DFT results

At the r²SCAN level, Mg2Zn4Ga3 [P-1] (remark: metallic, and in good metals electrons carry most of the heat) shows a ratio of bulk to shear moduli (K/G) of 4.22, a speed of longitudinal sound waves of 3.97 km/s, a shear-wave speed c_s of 1.69 km/s, an average elastic wave velocity v_m of 1.91 km/s, a Debye temperature of 221 K and a minimum phonon thermal conductivity of 0.62 W m-1 K-1.

At the r²SCAN level, tetragonal Al2Pd9Ti [P4/mmm, No. 123] shows a magnitude of C_Q(Al) of 0.167 MHz and a highest nuclear quadrupole resonance frequency of aluminum of 0.050 MHz.

At the r²SCAN level, tetragonal CuZr2Y [P4mm, No. 99] shows a shortest Zr–Cu distance of 2.79 Å, a shortest Y–Cu distance of 3.04 Å and a Zr–Zr nearest-neighbor distance of 3.13 Å.

At the r2SCAN + spin-orbit coupling level, C2O3F6 [P-1] shows a valence-band spin splitting of 0.00 meV, a valence-band spin-splitting coefficient α of 0.00 eV Å, a conduction-band spin splitting Δ_c of 0.00 meV and a conduction-band spin-splitting constant α of 0.00 eV Å.

At the HSE level, InGaMo2O8 [P-3m1] shows a calculated band-gap energy of 4.10 eV.

At the r²SCAN level, tetragonal U3Si2C2 [I4/mmm, No. 139] shows a total spin magnetic moment with spin-orbit coupling of 1.35 μB per formula unit.

At the r²SCAN level, ScIrPdGa [F-43m] shows an interband contribution to ε_2 at 0.5 eV of 37, an interband contribution to ε_2 at 0.75 eV of 42, an interband contribution to ε_2 at 1 eV of 38, an interband contribution to ε_2 at 1.25 eV of 16, an interband contribution to ε_2 at 1.5 eV of 12 and an interband contribution to ε_2 at 2 eV of 10.

At the r²SCAN level, Sn-119 Mossbauer data on orthorhombic SnIn3La4 [Pmm2, No. 25] shows a Sn Mössbauer shift δ (w.r.t. CaSnO3 or SnO2) of 1.88 mm/s, a Sn quadrupole splitting of 0.87 mm/s, a main component V_zz of the EFG tensor at Sn of -10.0 ×10²¹ V/m² and a η_Q(Sn) of 0.55.